[PBEsol] Ba2Zn2SiSn (P-6m2), K substituting for Ba, 1 in 8: cell parameter a = 4.470 Å, c lattice constant = 9.801 Å, mean dopant–neighbour distance over the 12 closest atoms = 3.572 Å, volumetric strain based on volume per atom = 0.037 %
[r²SCAN] La2FeRhSi4 (Pm): cell parameter a = 4.215 Å, lattice constant b = 4.073 Å, c lattice constant = 8.873 Å, volumetric mass density = 6.160 g/cc, mean NN distance = 2.551 Å, mean nearest-neighbour (NN) distance of iron for a coordination number of 4 = 2.351 Å
[r²SCAN] La2PdCu3As4 (C222) (remark: doubtful: the k-mesh, or the interpolation on it, may be too coarse): cell parameter a = 6.138 Å, lattice constant b = 6.198 Å
[PBEsol] beta-cristobalite silica (I-42d), Si-site Ir (IrSi), substituted fraction x = 1/16: cell parameter a = 5.103 Å, c lattice constant = 7.002 Å, mean dopant–neighbour distance over the 4 closest atoms = 1.885 Å, volumetric strain based on volume per atom = 0.046 %
[r²SCAN] Hf3NbAl2C2 (P3m1): cell parameter a = 3.213 Å, c lattice constant = 14.29 Å
[HSE06] CsCaInBr6 (P312), Cs-site Rb (RbCs), substituted fraction x = 1/6: cell parameter a = 7.317 Å, c lattice constant = 8.025 Å, mean dopant–neighbour distance over the 6 closest atoms = 3.599 Å, volumetric strain based on volume per atom = -1.034 %
[r²SCAN] Pb2SnS2Se (P1), Se-site P (PSe) (next to 3 Pb and 3 Sn), substituted fraction x = 1/6: cell parameter a = 5.975 Å, lattice constant b = 7.333 Å, c lattice constant = 8.563 Å, mean dopant–neighbour distance over the 6 closest atoms = 2.909 Å, volumetric strain based on volume per atom = -1.202 %
[r²SCAN] Li2LaYTe4 (P2/m): cell parameter a = 7.550 Å, lattice constant b = 4.456 Å, c lattice constant = 7.726 Å
[r²SCAN] Y2Cu3GaGe4 (C222), Cu-site Li (LiCu) (4-fold site), substituted fraction x = 1/9: cell parameter a = 5.780 Å, lattice constant b = 5.801 Å, c lattice constant = 10.39 Å, mean dopant–neighbour distance over the 4 closest atoms = 2.553 Å, volumetric strain based on volume per atom = 0.641 %
[r²SCAN] YRh3P (I4mm): cell parameter a = 3.963 Å, c lattice constant = 10.40 Å
[r²SCAN] Zn3Al2Si3N8 (Pm): cell parameter a = 5.444 Å, lattice constant b = 3.062 Å, c lattice constant = 10.20 Å, cell angle beta (conventional cell) = 90.56 deg
[HSE06] ordered ZnSe0.6Te0.4 (R3m): cell parameter a = 4.162 Å, c lattice constant = 50.90 Å, volumetric mass density = 5.343 g/cc, mean NN distance = 2.514 Å, shortest interatomic distance = 2.462 Å
[r²SCAN] Pb5SnS5Se (P3m1), Sn-site Ge (GeSn), substituted fraction x = 1/4: cell parameter a = 4.235 Å, c lattice constant = 20.69 Å, mean dopant–neighbour distance over the 6 closest atoms = 2.888 Å, volumetric strain based on volume per atom = -0.036 %
[r²SCAN] Ba3Nb2O7 (I4/mmm), Nb-site Sb (SbNb), substituted fraction x = 1/4: cell parameter a = 4.178 Å, c lattice constant = 21.93 Å, mean dopant–neighbour distance over the 6 closest atoms = 2.281 Å, volumetric strain based on volume per atom = 5.525 %
[r²SCAN] SrPdRuGe2 (I-4m2): cell parameter a = 4.205 Å, c lattice constant = 10.97 Å
[r²SCAN] Au2AgIn2Sn (P-4m2): cell parameter a = 4.669 Å, c lattice constant = 6.376 Å